DFT results

rev-vdW-DF2 run on reaction tmm* → CH2C(CH)CH2* + H* on Mo(111), tmm: trimethylenemethane (remark: this method missed its lab check) finished: forward activation barrier from the adsorbed reactant = 0.87 eV
RPBE//rev-vdW-DF2 run on the reaction Ru(EtCp)(dmpd)* → Ru(EtCp)* + dmpd* on Ru(0001) precovered with 1.3 (EtCp) per nm², 1.59 nm² cell, dmpd: 2,4-dimethylpentadienyl (remark: only an estimate, as no saddle converged; the reactant is unbound in this method, so this means little) finished: forward activation barrier from the adsorbed reactant = 2.51 eV